DFT results

Cd₃S₂Se in No. 156, arsenic replacing sulfur (site 2 of 2), 1 in 8 by PBEsol (remark: doubtful: the moment doesn't fit the electron count, so bands are partly filled on this k-mesh) -> net spin magnetic moment per cell 0.553 μ_B, largest local magnetic moment (spin contribution) 0.126 μ_B
Cu2FeSnS4 in Fmm2, Bi substituting for Sn, 1 in 4 by PBEsol (remark: doubtful) -> net spin magnetic moment per cell 0.060 μ_B, largest local magnetic moment (spin contribution) 2.944 μ_B